crystal; space group; system; method; remark; result
ordered Mg₀.₅Zn₀.₅Se₀.₅S₀.₅; R3m, No. 160; F incorporated on the S sublattice; r2SCAN with HSE06 band edges; further charges may be stable; "trap level E_t − E_v (+/-) 2.47 eV; trap depth E_c − E_t (+/-) 0.55 eV"
AgCuZnSnSe4; I-4; Se vacancy, in the growth that favours it most; r2SCAN+rVV10 with HSE06 band edges; further charges may be stable; defect formation energy at mid-gap 1.56 eV
KSc2F7; Cmmm; -; DFT-r2SCAN; -; cell volume per atom 14.0 A^3/atom
calcium pyrotantalate; C2/m, No. 12; Ta self-interstitial; DFT-HSE06; -; "trap level E_t − E_v (2+/+) 4.15 eV; trap depth E_c − E_t (2+/+) 2.10 eV; trap level E_t − E_v (+/0) 4.40 eV; trap depth E_c − E_t (+/0) 1.85 eV"
Pd5ZnP; P4/mmm; (101) surface, ending in half a plane of Pd over Pd and Pd; DFT-r2SCAN; -; specific surface energy 1.51 J/m^2
rocksalt strontium telluride; Fm3̄m, No. 225; Te self-interstitial; r2SCAN+rVV10 with HSE06 band edges; -; "number of unpaired spins in charge state +1 1; number of unpaired spins in charge state 0 0.00"
wurtz-stannite Cu₂MgSe₄Si; -; F incorporated on the Se sublattice, site 4b at 0.23 0.84 0.87, in the growth that favours it most; r2SCAN with HSE06 band edges; -; "ΔE_f(q = +1) with the Fermi energy at the VBM 1.36 eV; ΔE_f(q = -1) with the Fermi energy at the VBM 3.81 eV"
Se₄SnV; C2/m, No. 12; -; r2SCAN+rVV10; -; "exfoliation energy per unit area 18.9 meV Å⁻²; E_exfoliation 75 meV/atom; exfoliation energy from a more stable stacking 19.8 meV Å⁻²; monolayer DOS at E_F 0.25 per eV per atom; VB–CB overlap (monolayer) 0.60 eV"
Br₆Ga₂Hf; P3̄1m, No. 162; -; r2SCAN+rVV10; -; "hull distance 54 meV/atom; cohesive energy 3.50 eV atom⁻¹; ρ 4.52 g/cm^3; formation energy per atom including spin-orbit coupling -1.093 eV atom⁻¹"
AlCuO₆Te (110) surface; P4₂nm, No. 102; outermost layer 3 O, subsurface Cu₂Al₂Te₂O₆; DFT-r2SCAN; -; out-of-plane displacement of outer oxygen atoms (positive away from the slab centre) 0.07 angstrom
ordered GeSe₀.₂₅S₀.₇₅ (001) surface; P1̄, No. 2; outermost layer 2 Ge, subsurface 2 S; r2SCAN+rVV10; -; specific surface energy 0.26 J/m^2
As₃La₄ (211) surface; I4̄3d, No. 220; outermost layer a half layer of La, subsurface La and As; r2SCAN+rVV10; -; "mean surface excess energy per unit area 1.13 J/m^2; average tensile surface stress (τ_11 + τ_22)/2 0.7 N/m"
BeHg₃S₄ (110) surface; I4̄2m, No. 121; outermost layer S, subsurface 2 Hg, from the bulk band edges; DFT-r2SCAN; -; CBM depth below vacuum 5.28 eV
anatase TiO2; I41/amd; N on O's site next to Y on Ti's site; DFT-r2SCAN; "N_O–Y_Ti(+4) has rearranged away from the named sites; N_O–Y_Ti(+4) may not be converged; the host may rearrange around N_O–Y_Ti(+4)"; trap level E_t − E_v (4+/+) 1.26 eV
CaCdSn (101̄0) surface; P6̄2m, No. 189; outermost layer Cd, subsurface Sn; DFT-r2SCAN; -; work function φ 3.98 eV
zincblende indium phosphide; F4̄3m, No. 216; Be incorporated on the In sublattice paired with Mg incorporated on the In sublattice; DFT-HSE06; -; "binding energy E_b (Be_In[-] + Mg_In[-] + 2 h⁺ → (Be_In-Mg_In)[0], positive if bound) 0.31 eV; binding energy E_b (Be_In[-] + Mg_In[-] → (Be_In-Mg_In)[2-], positive if bound) -0.29 eV"
shandite-type Pd₃S₂Tl₂ (101̄1) surface; -; outermost layer a half layer of PdTl, subsurface S; DFT-r2SCAN; -; work function φ 4.74 eV
Cs₂O₉P₂U; Pmmn, No. 59; Ba incorporated on the Cs sublattice, site 4e at 0.25 0.07 0.48, in the growth that favours it most; r2SCAN with HSE06 band edges; further charges may be stable; defect formation energy at mid-gap -0.29 eV
Ag3VSe3S; R3m; F on S's site; r2SCAN+rVV10 with HSE06 band edges; -; "trap level E_t − E_v (+/0) 0.10 eV; trap depth E_c − E_t (+/0) 1.45 eV; trap level E_t − E_v (0/-) 1.41 eV; trap depth E_c − E_t (0/-) 0.14 eV"
AlPSZn (101̄1) surface; R3m, No. 160; outermost layer S, subsurface Al and, on the other side, outermost layer Zn, subsurface P; DFT-r2SCAN; -; "mean surface excess energy per unit area 1.10 J/m^2; average tensile surface stress (τ_11 + τ_22)/2 0.0 N/m"
GeI₆K₂O₁₈; R3̄, No. 148; Ga incorporated on the Ge sublattice; r2SCAN with HSE06 band edges; -; "number of unpaired spins in charge state +3 2; number of unpaired spins in charge state 0 1; number of unpaired spins in charge state -1 0.00"
AgBaZn (101̄1) surface; P6̄m2, No. 187; outermost layer Ag, subsurface Ba and, on the other side, outermost layer Zn, subsurface Ba; DFT-r2SCAN; -; "mean surface excess energy per unit area 0.52 J/m^2; average tensile surface stress (τ_11 + τ_22)/2 0.1 N/m"
ordered GeSe₀.₇₅S₀.₂₅; P1̄, No. 2; Hf incorporated on the Ge sublattice, site 2i at 0.24 0.62 0.62, in the growth that favours it most; r2SCAN+rVV10 with HSE06 band edges; further charges may be stable; "ΔE_f(q = +2) with the Fermi energy at the VBM 1.48 eV; ΔE_f(q = +1) with the Fermi energy at the VBM 2.20 eV"
ordered Cd₀.₈₇₅Zn₀.₁₂₅Te; F4̄3m, No. 216; missing Cd atom, site 4a at 0 0 0, in the growth that favours it most; r2SCAN+rVV10 with HSE06 band edges; further charges may be stable; defect formation energy at mid-gap 1.01 eV